Simulation summary

one adsorbed N atom on an Ta(110) substrate
functional: r²SCAN+rVV10
nearest-neighbor Ta distance at the saddle point of the minimum-barrier hop: 1.91 Å
height h at the TS of the most favorable hop, above the top atom of the clean surface: 1.23 Å
Bader charge at the saddle point for the most favorable hop: -1.42 e
unsigned Hirshfeld spin moment of the adatom in the transition state for the easiest hop: 0.00 μB

individual P adatom on the bare Ta-terminated (0001) face of θ-phase TaN
functional: rev-vdW-DF2
nearest-neighbor Ta distance at the saddle point of the minimum-barrier hop: 2.41 Å
height h at the TS of the most favorable hop, above the top atom of the clean surface: 1.90 Å
Bader charge at the saddle point for the most favorable hop: -0.97 e
unsigned Hirshfeld spin moment of the adatom in the transition state for the easiest hop: 0.00 μB